Simulation summary

[ωB97M-V/C-PCM//B3LYP-D4] aqueous reaction Si(NH2)3(NHSi(OH)3) + H3PO4 → Si(NH2)3(OP(O)(OH)2) + Si(OH)3(NH2), undissociated molecules at 1 mol/L in pure water, no explicit solvent (remark: checked against only a few measurements): Gibbs energy of reaction at 25 °C = -65.2 kJ/mol
[r2SCAN+rVV10 with HSE06 band edges] wurtzite CdSe (P63mc), Cd-site Li (LiCd), in the growth that favours it most, with chemical potentials relative to the elements of -2.13 eV for Li and -1.45 eV for Cd (remark: not checked against measurements): formation energy with Fermi level at valence band top (charge +1) = 1.27 eV, formation energy with Fermi level at valence band top (charge -1) = 1.24 eV, formation energy with Fermi level in mid gap = 0.45 eV
[optB88-vdW//r2SCAN+rVV10] amorphous SiO2 with 4.1×10¹⁴ OH/cm², reaction O-[C8H11O2Si]* + MoO2Cl2 → O-MoOCl2(O[C8H11O2Si])* at a full inhibitor layer of trimethoxy(phenyl)silane (bound by SiPh(OMe)3 + H* → SiC8H11O2* + CH4O; 2.1 per nm²), less one molecule per cell,, 1.45 nm² cell (remark: not checked against measurements; one patch of a glass that a learned potential made; the reference layer relaxed to a lower form; the slab has a lower form): transition-state energy (relative to the separated reactants) = 0.79 eV, activation barrier (from the adsorbed state) = 1.86 eV, reaction energy (from the separated reactants to the adsorbed products) = -0.21 eV
[rev-vdW-DF2] H loss from hfac* to give CF3C(O)CC(CF3)O* and H* on the (111) surface of iridium, hfac: hexafluoroacetylacetonate (remark: this method missed its lab check): activation barrier from the adsorbed reactant = 0.68 eV
[r²SCAN] a-InGaZnO (In:Ga:Zn = 2:2:1), O atom (bonded to 2 In, 1 Ga and 1 Zn; 3.80 Å from the defect) at interstitial H (charge -1; as a hydroxyl; nearest metals Zn at 2.6 Å, In at 2.7 Å, In at 2.8 Å, In at 3.0 Å and Ga at 3.2 Å) (remark: such values missed their lab check; a learned potential made the glass; metals trap two of the electrons, and in HSE06 such forms are almost never as stable as charge +1; includes a lasting rearrangement of the glass): quadrupole coupling C_Q of ¹⁷O = 2.42 MHz, field-gradient asymmetry η = 0.60
[r2SCAN + a Boltzmann size-effect model] LiIrIn2 (Fm-3m), (110) top surface, current along [1-10], single crystal with fully diffuse surfaces (remark: not checked against measurements; its bulk resistivity comes from a calculation that missed its lab check): square-wire resistivity at 295 K (5 nm wide) = 28.5 μΩ cm, square-wire resistivity at 295 K (10 nm wide) = 18.5 μΩ cm, square-wire resistivity at 295 K (20 nm wide) = 13.5 μΩ cm
[DD-r2SCAN] wurtzite AlN (P63mc), interstitial Al, in its lowest form at each charge (remark: not checked against measurements): lowest principal value of the elastic dipole (positive if it expands the crystal) (charge +3, Fermi level at the valence band top) = 2.7 eV, middle principal value of the elastic dipole (positive if it expands the crystal) (charge +3, Fermi level at the valence band top) = 4.6 eV, highest principal value of the elastic dipole (positive if it expands the crystal) (charge +3, Fermi level at the valence band top) = 27.2 eV
[rev-vdW-DF2//r2SCAN+rVV10] H-terminated Si(001)-(2×1) under +3.0% in-plane strain, reaction Ge2H6(g) + H* → GeH3* + GeH4(g) (exchange with a surface group; the molecule's Ge atom gives one of its own H atoms to the leaving group, and takes the surface's) at a surface Si atom, 2.51 nm² cell (remark: not checked against measurements): activation barrier (from the adsorbed state) = 1.48 eV, transition-state energy (relative to the separated reactants) = 1.10 eV, reverse barrier (from the adsorbed products) = 1.42 eV, overall barrier (largest rise from any state to a later one, desorption included) = 1.48 eV
[B3LYP-D4/C-PCM] first transition state in the aqueous cleavage of the Si-Si bond of SiF3-Si(SiH3)3 (a cluster model of silicon) by water, 3 further explicit waters, in pure water, associative path; at this point: Si-O forms and H transfer: Si-Si distance (bond to the leaving group) = 2.348 Å, magnitude of the imaginary frequency = 209 cm-1, Si-O distance (forming bond) = 2.258 Å, angle between the forming bond and the bond to the leaving group = 178 degrees
[GGA-PBEsol] Σ77 (645)[11-2] symmetric tilt grain boundary in fcc Cu (remark: the same calculation in r2SCAN missed its lab check): grain boundary energy = 0.841 J/m²
[rev-vdW-DF2 on r2SCAN+rVV10 geometries] one cadmium atom on an unsupported, defect-free monolayer of 1T-ZrS2 (remark: not checked against measurements; may not be converged; assumes that the spin changes freely): barrier to pass through the sheet from where it lands = 3.90 eV
[r2SCAN+rVV10//rev-vdW-DF2] surface step RuCl2(CO)3* + AlH3* → RuCl(CO)3* + AlH3Cl* on the aluminum-terminated (100) face of RuAl (remark: the same calculation in rev-vdW-DF2 missed its lab check; no saddle, as the path falls straight to the products): energy of the proposed path's top above the separately adsorbed reactants = 0.29 eV
[r²SCAN] a-InGaZnO (In:Ga:Zn = 1:3:2), O atom (bonded to 1 In, 1 Ga and 1 Zn; 3.62 Å from the defect) at interstitial H (charge +1; as a hydroxyl; nearest metals Zn at 2.5 Å, In at 2.5 Å, Ga at 2.5 Å, Zn at 2.6 Å and In at 2.7 Å) (remark: such values missed their lab check; a learned potential made the glass): quadrupole coupling C_Q of ¹⁷O = -2.19 MHz, field-gradient asymmetry η = 0.81
[r2SCAN molecular dynamics] clean Pt(111) surface, one impact of a neutral 6.8 eV Xe atom, incident at 30° from the normal, on a line that passes 0.92 Å from Pt at the top and 1.86 Å from Pt at the top, slab at 0 K, at the moment of the greatest force on the projectile (remark: one trajectory, not a mean): force on the projectile = 11.7 eV/Å, distance from the projectile to the nearest Pt atom = 2.18 Å, depth of the projectile (below the host's highest atom, negative above it) = -1.66 Å, kinetic energy of the projectile = 1.72 eV
[ωB97M-V/SMD//B3LYP-D4] reaction of HBr with Ga(OH)2(H2O)–OGa(OH)2(H2O) (model compound for Ga2O3) that cleaves the Ga–O linkage in aqueous solution, 3 further explicit waters, etchant at 1 mol/L, its parts already together, a path on which the metal first binds the new group (remark: this method missed its lab check; the metal has fewer neighbors than in many solids, so may react far more easily than its film; the metal may hold too few waters; ωB97M-V's barriers on metals are below measured ones; forms with a further bridge, which can be much lower, were left out): Gibbs energy barrier at 25 °C (largest rise from the reactants or any minimum reached first) = 34.2 kJ/mol, log10 of the Eyring rate per bond in s⁻¹ (25 °C, 1 mol/L of preassociated etchant) = 6.8
[r2SCAN+rVV10//rev-vdW-DF2] adlayer of tmeda on Co/Si-terminated CoSi2(110), 1.21 nm² cell, tmeda: tetramethylethylenediamine (remark: not checked against measurements): mean adsorption energy per adsorbate (negative if bound) (0.8 per nm²) = -1.71 eV, mean adsorption energy per adsorbate (negative if bound) (1.6 per nm²) = -1.53 eV, mean adsorption energy per adsorbate (negative if bound) (2.5 per nm²) = -1.13 eV
[r2SCAN+rVV10] w-Al0.75Sc0.25N with 6.25% O on the anion sublattice and 2.08% compensating vacancies on the cation sublattice, (0001) film at +3% biaxial strain, one quasi-random Al35Sc12N45O3 cell, single domain (remark: not checked against measurements): piezoelectric constant e33 = 2.90 C/m², piezoelectric constant e31 = -0.53 C/m², piezoelectric constant e15 = -0.09 C/m², piezoelectric constant e31,f of a clamped film = -2.44 C/m²
[HSE06] threefold-coordinated Si with two O and one Si neighbours and an unpaired dangling bond, near the SiO2/Si(110) interface, 1.4 Å into the amorphous SiO2 from interface 1, total charge +1, reaction: Si-H → bare Si + H in a nearby bond (remark: one path at one site in one model; this method missed its lab check): energy of the transition state relative to the neutral passivated site alone and a hole at the valence edge of Si = 2.76 eV, energy of the final state relative to the neutral passivated site alone and a hole at the valence edge of Si = 2.22 eV
[RPBE at r2SCAN's lattice] hexagonal GaN, Sn–H complex (Sn_Ga–H_i), charge 0, Cs symmetry, local vibrational mode: the highest of 3, mainly a stretch of Sn-H: harmonic wavenumber (72-site cell, one k-point) = 1660 cm-1
[binary-encounter-Bethe (BEB) theory on Hartree-Fock orbitals with an ωB97M-V threshold] gaseous SbO(OH), name: hydroxooxoantimony (remark: not checked against measurements): peak total electron-impact ionization cross section = 7.13 Å², electron energy at the peak of the ionization cross section = 80 eV
[ωB97M-V/SMD//B3LYP-D4] OH⁻ pathway for Si–N cleavage of the SiO_xN_y model cluster Si(OSiH3)3-NHSiH3 in water, 3 further explicit waters, etchant at 1 mol/L, associative path (remark: this method missed its lab check; the change with temperature is unreliable; ωB97M-V's Si-N barriers are far below those from measured etch rates): Gibbs energy barrier at 80 °C (largest rise from the reactants or any minimum reached first) = 52.1 kJ/mol, log10 of the Eyring rate per bond in s⁻¹ (80 °C, 1 mol/L of etchant) = 5.2
[r2SCAN with semicore states] a-InGaZnO (In:Ga:Zn = 2:1:2), O atom (bonded to 3 In and 1 Ga at 1.97 to 2.60 Å), defect-free, quenched sample 3 (remark: such values missed their lab check; a learned potential made the glass): quadrupole coupling C_Q of ¹⁷O = 3.78 MHz
[HSE06+rVV10 on r2SCAN+rVV10 geometries] isolated Sb atom on free-standing monolayer h-BN with a tetravacancy (one N and its 3 neighbours removed) whose 6 rim sites are occupied by O (remark: the same calculation in r2SCAN+rVV10 missed its lab check): binding energy (at its deepest site, against the free atom, positive if bound) = 0.21 eV, energy relative to the free atom (at the transition state for passing through) = 2.19 eV, energy relative to an adatom on the pristine sheet (at its deepest site) = -0.04 eV, energy relative to an adatom on the pristine sheet (at the transition state for passing through) = 2.37 eV
[GGA-PBEsol] bcc Fe (Im-3m), Ti on Fe's site: local moment on the solute = -0.5 μB, change in the total moment from the defect = -3.6 μB